{"formula": "non-crystalline In–Ga–Zn oxide with [In]:[Ga]:[Zn] = 10:1:1", "case": "O atom (bonded to 3 In at 2.04 to 2.15 Å), non-defective cell, melt-quench realization 7", "xc": "r2SCAN meta-GGA", "remark": "such values missed their lab check; a learned potential made the glass", "NQCC C_Q for ¹⁷O [MHz]": 5.51, "EFG asymmetry parameter η": 0.14}